Calculations on CuV2O6 (copper metavanadate) in P-1 with r²SCAN+U (remark: the magnetic order is undecided) yield an energetic preference for ferromagnetism over the lowest-lying alternative ordering of -0.4 meV per magnetic atom.
Calculations on Zn3Ni4Fe in P4/mmm with r²SCAN yield an energetic preference for ferromagnetism over the lowest-lying alternative ordering of -52 meV per magnetic atom.